{"formula": "Mg2PdO4", "sg": "Cmmm", "case": "S substituting for O (4-fold site), 6.25% S", "xc": "mBJ", "calculated largest spacing between adjacent energy levels near the Fermi level [eV]": 2.339, "calculated ε(lowest unoccupied) − ε(highest occupied) [eV]": 2.339}